Crystal  Symmetry  Functional  Formation energy per atom [eV per atom]
Ba₂AgP  Fm3̄m  HSEsol  -0.71
CsSi₂O₃N  Imma  r²SCAN+rVV10  -2.46
La₃P₂S  I4/mmm  DFT (r2SCAN)  -2.07
Cs₂HgTa₂O₇  Imm2  DFT (r2SCAN)  -2.33
Mn₆CoAl₃  R3̄m  DFT (r2SCAN)  -0.19
fergusonite TmNbO₄  -  DFT-PBE  -3.19
NaZnSb  P4/nmm  DFT (r2SCAN)  -0.41
NbIn₄S₂  P3m1  DFT (r2SCAN)  -0.58
MgWTcO₆  P4̄2₁m  r²SCAN+U  -2.29
Hf₄In₃  P6/mmm  DFT-PBE  -0.12
YMn2P2  I4/mmm  DFT (r2SCAN)  -0.93
Na₃Al₃Sb₄  I4̄3d  DFT (r2SCAN)  -0.26